{"formula": "vacuum-separated Hf0.5Zr0.5O2 (100) slab containing 6 cation planes and constructed from the non-centrosymmetric orthorhombic structure (space group Pca2_1)", "case": "polar axis c, Hf and Zr in alternate planes, 1×2 cell, bare, doped with 1 Ta for Hf and 1 N for O per 51 Å² cell, dopants in the middle layers", "xc": "LDA on r2SCAN+rVV10 geometries", "remark": "not checked against measurements; the doped film is only metastable", "energy of solution with monoclinic TaON as reactant and monoclinic HfO2 as product [eV per Ta]": 0.620}